Simulation summary

| formula | case | theory | net spin moment of the cell [μB] | largest spin moment on one atom [μB] |
|---|---|---|---|---|
| beta-HGaO2 | Mg_Ga, substitution level 1/8 | PBEsol+D3 | 0.998 | 0.137 |